Task: estimate the DFT (r2SCAN) result for Ge_Si in tetragonal HfNi₂Si₂ (space group #139) (1 out of 18).
Answer: density of states within about 0.4 eV of the Fermi level 0.508 states/eV per atom